Calculated properties

With r2SCAN, we obtain for Al grain-boundary diffusion in fcc Ir along the Σ5 (310)[001] symmetric tilt boundary (remark: this method missed its lab check) a diffusion barrier of the Al_IrV_Ir pair along [001] of 1.51 eV, a diffusion barrier of the Al_IrV_Ir pair along [1-30] of 1.75 eV, a diffusion barrier of the Al interstitial or interstitialcy along [001] of 1.94 eV and a diffusion barrier of the Al interstitial or interstitialcy along [1-30] of 1.63 eV.